First-principles data

DFT (PBEsol) run on tetragonal AlCu2W (P4mm) finished: theoretical electronic band gap = 0.00 eV
HSE06 hybrid DFT run on monoclinic ordered Sn0.875Ge0.125 (Cm) finished: theoretical electronic band gap = 0.00 eV